First-principles data

- orthorhombic TiNiSi: LDA density of states N(E) averaged over approximately EF ± 0.4 eV 0.503 states/eV per atom
- WTaO4 [P-421m]: PBEsol density of states N(E) averaged over approximately EF ± 0.4 eV 0.373 states/eV per atom
- Re4Se5Te3 [P3m1, trigonal]: LDA density of states N(E) averaged over approximately EF ± 0.4 eV 0.781 states/eV per atom, maximum site-projected spin moment 0.000 μB
- NbSi7C8 [P3m1, trigonal], under biaxial strain of +1.5% in the (0001) plane: PBEsol (remark: doubtful: the average over energy may be far from the value at the Fermi level itself, and can even change the other way) density of states N(E) averaged over approximately EF ± 0.4 eV 0.127 states/eV per atom
- PbSi5C5Sn [P3m1, trigonal], at the lattice parameters of GeSi5C5Sn: PBEsol density of states N(E) averaged over approximately EF ± 0.4 eV 0.190 states/eV per atom
- CuCd2Zn3O6 [P3m1, trigonal]: PBE density of states N(E) averaged over approximately EF ± 0.4 eV 0.259 states/eV per atom, spin polarization P close to the Fermi level -41.02 %, maximum site-projected spin moment 0.391 μB
- Hf3Mo2CrN6 [P3m1, trigonal], uniaxially strained by +1% along [11-20]: PBEsol (remark: not the ground state) density of states N(E) averaged over approximately EF ± 0.4 eV 0.420 states/eV per atom, spin polarization P close to the Fermi level 6.25 %, maximum site-projected spin moment 1.690 μB, E_strained − E_unstrained 1.198 meV/atom, stress along the uniaxial loading direction (positive for tension) 3.664 GPa
- CoNi4Si10 [R-3m, rhombohedral], uniaxially strained by +2% along [0001]: r2SCAN+rVV10 density of states N(E) averaged over approximately EF ± 0.4 eV 0.203 states/eV per atom, E_strained − E_unstrained 4.230 meV/atom, stress along the uniaxial loading direction (positive for tension) 5.270 GPa
- CuNi2O3 [C2/m, monoclinic], uniaxially strained by -2.4% along [001]: PBEsol density of states N(E) averaged over approximately EF ± 0.4 eV 0.482 states/eV per atom, spin polarization P close to the Fermi level -9.14 %, maximum site-projected spin moment 1.209 μB, E_strained − E_unstrained 2.516 meV/atom, stress along the uniaxial loading direction (positive for tension) -3.428 GPa
- Bi4SeS [P-3m1, trigonal]: optB88-vdW density of states N(E) averaged over approximately EF ± 0.4 eV 0.461 states/eV per atom
- NiAl5 [R-3c, rhombohedral]: PBEsol density of states N(E) averaged over approximately EF ± 0.4 eV 0.481 states/eV per atom
- As8Te9 [R-3m, rhombohedral], under biaxial strain of -1% in the (0001) plane: PBE+D3(BJ) density of states N(E) averaged over approximately EF ± 0.4 eV 0.186 states/eV per atom, E_strained − E_unstrained 1.569 meV/atom, average in-plane stress (tensile positive) -0.963 GPa
- Nb3MoS8 [Pmm2, orthorhombic], uniaxially strained by +2% along [001]: rev-vdW-DF2 (remark: doubtful) density of states N(E) averaged over approximately EF ± 0.4 eV 0.575 states/eV per atom
- Sn2SeTe3 [P3m1, trigonal]: rev-vdW-DF2 (remark: doubtful) density of states N(E) averaged over approximately EF ± 0.4 eV 0.575 states/eV per atom
- TiMo2N3 [P-3m1]: PBE density of states N(E) averaged over approximately EF ± 0.4 eV 0.401 states/eV per atom
- GaBiTe4 [P2/m, monoclinic]: r2SCAN+D3(BJ) density of states N(E) averaged over approximately EF ± 0.4 eV 0.410 states/eV per atom
- SnSi3 [Cm], on the lattice of GeSi3: LDA density of states N(E) averaged over approximately EF ± 0.4 eV 0.165 states/eV per atom
- MoMnCdAl9 [P-6m2, hexagonal]: PBE+rVV10L density of states N(E) averaged over approximately EF ± 0.4 eV 0.490 states/eV per atom, spin polarization P close to the Fermi level -12.74 %, maximum site-projected spin moment 1.288 μB
- Mo2Re2S5Se3 [Pm, monoclinic], +4.5% [010]/[001] shear strain: r2SCAN+rVV10 (remark: doubtful: the cells may differ in a second way, such as a distortion that only some of them made, so their differences needn't come from the stated change) density of states N(E) averaged over approximately EF ± 0.4 eV 0.449 states/eV per atom
- PbSi2 [P3m1, trigonal]: MS2 density of states N(E) averaged over approximately EF ± 0.4 eV 0.198 states/eV per atom
- Al2NP [Amm2, orthorhombic]: r2SCAN+D3(BJ) density of states N(E) averaged over approximately EF ± 0.4 eV 0.025 states/eV per atom
- ZrTi3N4 [Cmmm, orthorhombic], uniaxially strained by +3% along [100]: vdW-DF-C09 density of states N(E) averaged over approximately EF ± 0.4 eV 0.402 states/eV per atom
- Ta5NbN6 [Cm, monoclinic], (010) plane strained biaxially by +1%, remaining dimensions unchanged: r2SCAN density of states N(E) averaged over approximately EF ± 0.4 eV 0.104 states/eV per atom, E_strained − E_unstrained 5.092 meV/atom, average in-plane stress (tensile positive) 7.395 GPa
- Sn3C2Ge [P3m1, trigonal], (0001) plane strained biaxially by -3.6%, remaining dimensions unchanged: PBE density of states N(E) averaged over approximately EF ± 0.4 eV 0.249 states/eV per atom
- Zr10AlIn6Sn [P-31m], on the lattice of Zr10AlPb6Sn: r2SCAN density of states N(E) averaged over approximately EF ± 0.4 eV 0.920 states/eV per atom
- WMo2N3 [P6_3/mmc, hexagonal]: r2SCAN density of states N(E) averaged over approximately EF ± 0.4 eV 0.448 states/eV per atom, configurational energy (P-6m2 ordering taken as zero) -2.835 meV/atom
- LiInFe4O8 [F-43m, cubic]: PBE (remark: not the ground state; doubtful: the average over energy may be far from the value at the Fermi level itself, and can even change the other way) density of states N(E) averaged over approximately EF ± 0.4 eV 0.784 states/eV per atom, spin polarization P close to the Fermi level -0.36 %
- NbCoAl10 [R-3]: PBE density of states N(E) averaged over approximately EF ± 0.4 eV 0.351 states/eV per atom
- WMo3Se3Te5 [Pm], +3% biaxial strain in the (001) plane, other dimensions held: LDA density of states N(E) averaged over approximately EF ± 0.4 eV 0.367 states/eV per atom
- Sn6S [P-31c, trigonal]: PBEsol (remark: doubtful) density of states N(E) averaged over approximately EF ± 0.4 eV 0.488 states/eV per atom
- RhIr5Al6 [P4/mmm, tetragonal], at the lattice parameters of RhCo5Al6: r2SCAN density of states N(E) averaged over approximately EF ± 0.4 eV 0.163 states/eV per atom
- Ta4WMo3N8 [C2/m, monoclinic], (010) plane strained biaxially by +2.25%, remaining dimensions unchanged: LDA density of states N(E) averaged over approximately EF ± 0.4 eV 0.428 states/eV per atom